| Crystal | Case | Method | Remark | Result |
|---|---|---|---|---|
| V_N–F pair near the Si3N4/GaN heterointerface on the polar faces | 1.2 Å deep in a-Si3N4 on Ga-face GaN (0001), interface 1 | HSE06 | one site in one model; this method missed its lab check | transition level above valence band of GaN (+2/0) 2.31 eV |
| a Ga dangling bond (backed by three N) with Si in place of the Ga near the interface of HfO2 on GaN(0001) | 0.7 Å into the GaN from interface 1, the Ga face, (0001), of GaN against HfO2 | r2SCAN | one site in one model; the same calculation in HSE06 missed its lab check | transition level above valence band of GaN (+2/+1) 1.32 eV; transition level above valence band of GaN (+1/0) 2.14 eV |